Computed values

MgZrIrTl in F-43m was studied in TM, where its volume equals 18.1 Å³/atom.
CuPbAsO4 in P-1 (-0.75% biaxial strain in the (001) plane) was studied in GGA-PBEsol (remark: without LO-TO splitting), where its highest zone-center phonon equals 796 cm-1.